First-principles data

formula & symmetry & system & theory & remark & result \\
\hline
Sc$_{2}$RuPd & P4/mmm & (110) slab, 9.1 Å thin film & HSE06 hybrid DFT & doubtful: it includes the strain energy of another functional's geometry & surface energy σ 1.88 J m-2 \\
tetragonal spinel copper(II) chromite & - & substitutional nickel on the copper site, 1 of 4 replaced & optPBE-vdW & doubtful: it includes the strain energy of another functional's geometry & ΔE$_{sub}$ 0.07 eV \\
Zr4CoAg & P4/mcc & (101) surface, 8.3 Å film & HSE06 hybrid DFT & doubtful: the k-mesh, or the interpolation on it, may be too coarse & work function 3.39 eV \\
AgPbBr3 & Pm & - & LC-ωPBE & - & calculated width of the largest electronic gap close to E$_{F}$ 8.234 eV; calculated ε(lowest unoccupied) − ε(highest occupied) 8.234 eV \\